1. ZrNbVW in #216, in the TiNbVW lattice: DFT-PBEsol density of states within about 0.2 eV of the Fermi level 1.357 states/eV per atom, mean Fermi velocity 4.556 10⁵ m/s, Drude plasma energy (mean over directions) 7.564 eV, resistivity times mean free path, ρλ (mean over directions) 4.609 10⁻¹⁶ Ω m²
2. InGa3P2Bi2 in #38: DFT (LDA) density of states within about 0.2 eV of the Fermi level 0.107 states/eV per atom
3. BaPdAlGa in R3m: DFT-HSE06 density of states within about 0.2 eV of the Fermi level 0.657 states/eV per atom, mean Fermi velocity 4.317 10⁵ m/s
4. Ni7Zn in #225: DFT-r2SCAN density of states within about 0.2 eV of the Fermi level 0.968 states/eV per atom, spin polarisation near the Fermi level -65.87 %, largest spin moment on one atom 0.792 μB
5. Au5InGe in #123: WC density of states within about 0.2 eV of the Fermi level 0.336 states/eV per atom
6. LaAl3 in Pmmn: DFT-r2SCAN density of states within about 0.2 eV of the Fermi level 0.325 states/eV per atom, energy relative to the P63/mmc structure 54.82 meV/atom
7. Sc2MoB6 in #191: LDA (VWN) density of states within about 0.2 eV of the Fermi level 0.155 states/eV per atom
8. WPtHg in #129: DFT-HSE06 density of states within about 0.2 eV of the Fermi level 0.374 states/eV per atom